compound & symmetry & theory & formation energy per atom [eV per atom] \\
\hline
MgTaI4 & R-3m & rVV10 & -0.74 \\
NaAg$_{2}$BiBrCl$_{5}$ & P1 & PET-OMat-S (machine-learned potential) & -1.07 \\